Calculated properties

1. rutile magnesium fluoride in P4_2/mnm, Fe at an interstitial site: r2SCAN with HSE06 band edges (remark: a lower state may be missing; less sure for a partly filled d or f shell; an unsure finite-size correction; the host's gap may be too narrow) triple donor level (3+/2+) above Ev 2.62 eV, triple donor level (3+/2+) below Ec 6.85 eV, double donor level (2+/1+) above Ev 5.79 eV, double donor level (2+/1+) below Ec 3.68 eV
2. pristine MgO (100) facet, Cl atom (in Cl3Si; bonded to Si, and to Mg of the surface; Cl-Si 2.07 Å, Cl-surface Mg 2.68 Å) of the adsorbed product of the step Si2Cl6 → SiCl3* + SiCl3* (SiCl3 = trichlorosilyl), adsorption density 0.71 nm⁻²: r2SCAN+rVV10 (remark: the product may have lower forms) z − z(top heavy atom of the adsorbate-free surface) 2.7 Å
3. amorphous multicomponent oxide with In, Ga and Zn cations in a mole ratio of 4:1:1, O atom (bonded to 3 In and 1 Zn; 3.46 Å from the defect) at an O vacancy with one H 3.6 Å away (charge -1; as H on metal; the missing O was bonded to 2 In, 1 Ga and 1 Zn; the metals nearest to the vacant site are Zn at 1.8 Å, In at 1.8 Å, Zn at 2.5 Å, In at 2.7 Å and In at 3.5 Å): r2SCAN (remark: not checked against measurements; a learned potential made the glass; it may ionize in a larger cell; metals trap two of the electrons, and in HSE06 such forms are almost never as stable as charge +1; without the cell's charged background, about 0.2 eV higher per unit of positive charge; with the core hole its sign may differ) O 1s BE shift (initial state only) vs. mean O BE of the defect-free film 0.40 eV, O 1s binding energy shift without final-state effects, relative to the same atom in the absence of the defect -0.20 eV
4. disilicon dinitride oxide in Cmc2_1, Au_i migration, path: the lowest for long-range travel along one line, charge -1: HSE06 (remark: a rival form or path lies close; not checked against measurements) minimum eigenvalue of ΔPij = Pij(saddle) − ⟨Pij(ground state)⟩, averaged over orientations, P being the elastic dipole tensor (positive for expansion) -3.6 eV, intermediate principal value of the saddle-point elastic dipole tensor relative to the orientation-averaged ground state (positive = expansive) 1.3 eV, largest principal value of the saddle-point elastic dipole tensor relative to the orientationally averaged ground-state dipole tensor (positive for lattice expansion) 8.2 eV